crystal  symmetry  method  result
AgSeO4  P2_1/c  r2SCAN+rVV10  largest spin moment within a sphere 0.36 μB
HfRhPdIn  F-43m  r²SCAN  nearest neighbours (Hf–Pd) 2.81 Å; nearest neighbours (Rh–In) 2.81 Å
CaSc2Te4  Cmcm  r2SCAN+rVV10  mean electron effective mass 0.56 m_e
VRh6Zn  P4/mmm  r²SCAN  field gradient Vzz (V) 0.09 ×10²¹ V/m²; field gradient's asymmetry (V) 0.00; quadrupole coupling size (V) 0.112 MHz; highest NQR line (V) 0.024 MHz; field gradient Vzz (Zn) 1.09 ×10²¹ V/m²; field gradient's asymmetry (Zn) 0.00
NiPt  R-3m  r²SCAN  field gradient Vzz (Ni) -2.68 ×10²¹ V/m²; field gradient's asymmetry (Ni) 0.00; quadrupole coupling size (Ni) 10.5 MHz; highest NQR line (Ni) 5.25 MHz
K2CuF4  Cmce  r2SCAN+U  net magnetic moment 0.14 μB/atom
LaPtGa  P-6m2  r²SCAN  mean Bader basin volume (La) 21.7 Å³; mean Bader basin volume (Pt) 27.7 Å³; mean Bader basin volume (Ga) 19.2 Å³
WCoP  P21/m  r²SCAN  states at the Fermi level per eV per atom of its element (W 5d) 0.52; states at the Fermi level per eV per atom of its element (Co 3d) 0.53; states at the Fermi level per eV per atom of its element (P 3p) 0.057